DFT-PBEsol predicts that the Sc_W defect in scheelite WSrO₄ (1 of 10 replaced) has a net spin moment of the cell of 3 μB and a largest spin moment on one atom of 0.738 μB.
DFT-PBEsol predicts that the (001) facet of monoclinic ScNaGe₂O₆ in C2/c, #15 (8.0 Å thick layer) has an electron affinity of 4.16 eV.